Simulation summary

Within GGA-PBEsol, BaPbTi₂O₆ (Amm2) (under uniaxial strain of +1.6% in the [001] direction) is found to have an E(ε) − E(0) of 1.186 meV per atom and an axial stress under uniaxial loading (tensile positive) of 2.154 GPa.
2H-InAs (biaxial ε∥ = -1.5%, (0001) plane) was studied in GFN1-xTB (tight binding), where its E(ε) − E(0) equals 3.392 meV per atom and its average in-plane stress (tensile positive) equals -1.297 GPa.
Within MEAM (force field), MnCo₇ (P4/mmm) (biaxial ε∥ = -1%, (110) plane) is found to have an E(ε) − E(0) of 2.509 meV per atom and an average in-plane stress (tensile positive) of -3.687 GPa.
Within PET-OMAD-S (machine-learned potential), B₅N₂P₃ (Imm2) (biaxial ε∥ = +3%, (010) plane) is found to have an E(ε) − E(0) of 26.11 meV per atom and an average in-plane stress (tensile positive) of 14.37 GPa.